Q: What does PBEsol give for a single Co atom adsorbed at a close-packed step of Ag(100) (remark: the same calculation in r2SCAN+rVV10 missed its lab check on barriers)?
A: The terrace hopping barrier, upper terrace is 0.784 eV, the ledge diffusion barrier, hopping at the foot of the step is 0.503 eV, the step-edge crossing barrier for a downward hop, referenced to the adatom at the upper edge is 1.032 eV, the additional step-edge barrier for hopping down, taken as descent saddle energy minus terrace saddle energy is 0.297 eV, the interlayer diffusion barrier by the exchange (push-out) mechanism, from the upper step edge is 0.320 eV and the EES (exchange), descent saddle relative to terrace saddle is -0.415 eV.

Task: estimate the r²SCAN+rVV10 result for a single Ni atom adsorbed at a close-packed step of Pt(100) (remark: this method missed its lab check on barriers).
Answer: terrace hopping barrier, upper terrace 0.955 eV, ledge diffusion barrier, hopping at the foot of the step 0.656 eV, step-edge crossing barrier for a downward hop, referenced to the adatom at the upper edge 1.038 eV, additional step-edge barrier for hopping down, taken as descent saddle energy minus terrace saddle energy 0.173 eV, interlayer diffusion barrier by the exchange (push-out) mechanism, from the upper step edge 0.881 eV and EES (exchange), descent saddle relative to terrace saddle 0.016 eV

Q: What does PBEsol give for a single Ta adatom at an A step (with a square microfacet) of Hf(0001) (remark: the same calculation in r2SCAN+rVV10 missed its lab check on barriers; functionals disagree on its spin)?
A: The terrace hopping barrier, upper terrace is 0.150 eV, the ledge diffusion barrier, hopping at the foot of the step is 0.849 eV, the step-edge crossing barrier for a downward hop, referenced to the adatom at the upper edge is 1.959 eV, the additional step-edge barrier for hopping down, taken as descent saddle energy minus terrace saddle energy is 1.765 eV, the interlayer diffusion barrier by the exchange (push-out) mechanism, from the upper step edge is 0.275 eV and the EES (exchange), descent saddle relative to terrace saddle is 0.081 eV.

Task: estimate the r²SCAN+rVV10 result for a single Co adatom at a B step (with a triangular microfacet) of Os(0001) (remark: this method missed its lab check on barriers).
Answer: terrace hopping barrier, upper terrace 0.246 eV and ledge diffusion barrier, hopping at the foot of the step 0.549 eV